{"compound": "Ti2Si", "space_group": "No. 62", "method": "r²SCAN", "calculated density [g/cm^3]": 4.33, "energy above the lowest-energy combination of other phases [meV/atom]": 55, "cohesive energy per atom [eV per atom]": 5.34, "DOS at EF [per eV per atom]": 0.57}
{"compound": "Y5Sn4", "space_group": "No. 62", "method": "r²SCAN", "calculated density [g/cm^3]": 5.97, "energy above the lowest-energy combination of other phases [meV/atom]": -11, "cohesive energy per atom [eV per atom]": 4.63, "DOS at EF [per eV per atom]": 0.47}
{"compound": "Ti6PdZn", "space_group": "No. 53", "method": "r2SCAN+rVV10", "calculated density [g/cm^3]": 6.00, "energy above the lowest-energy combination of other phases [meV/atom]": 3, "cohesive energy per atom [eV per atom]": 4.69, "DOS at EF [per eV per atom]": 1.00}
{"compound": "Gd2IrO6", "space_group": "P2/c", "method": "r²SCAN", "calculated density [g/cm^3]": 8.58, "energy above the lowest-energy combination of other phases [meV/atom]": 41, "cohesive energy per atom [eV per atom]": 5.99}